{"compound": "2H-MoS2", "space_group": "P63/mmc", "system": "C on S's site next to Se on S's site, 2H polytype, at the measured lattice, charge 0, atom: Se with 3 Mo at 2.55 Å, 1 C at 2.63 Å and 6 S at 3.22 Å, part of the defect", "method": "r2SCAN ΔSCF", "remark": "such values missed their lab check, which had only other elements", "Se 3d XPS chemical shift vs. Se on the S site (q = 0) [eV]": -0.02, "initial-state component of the Se 3d XPS chemical shift, referenced to selenium substituting for sulfur in the 0 charge state [eV]": 0.12, "core-hole screening contribution to the Se 3d binding-energy shift with respect to substitutional Se_S with charge 0 [eV]": -0.14}
{"compound": "2H-tungsten diselenide", "system": "substitutional Ta on the W site adjacent to a Se-site vacancy, 2H polytype, at the measured lattice, charge -1, atom: Se with 2 W at 2.50 Å and 1 Ta at 2.54 Å, 2.5 Å from the defect", "method": "r2SCAN ΔSCF", "remark": "such values missed their lab check, which had only other elements", "change in selenium 3d binding energy from its perfect-crystal value [eV]": -0.70, "Se 3d BE shift due to initial-state effects, relative to the perfect lattice [eV]": -0.73, "ΔEB(Se 3d) due to final-state effects (vs. the pristine host) [eV]": 0.03}